formula  space group  case  functional  remark  formation energy [eV]
TiTa2Nb5  I4/mmm, tetragonal  neutral missing Nb atom (next to 8 Nb), 32-atom cell, from the pure elements  r²SCAN+rVV10+SOC  doubtful: it includes the strain energy of another functional's geometry  3.08
HgZn3Te4  Pmm2  neutral Te interstitial, 32-atom cell, from the pure elements  LDA  -  2.42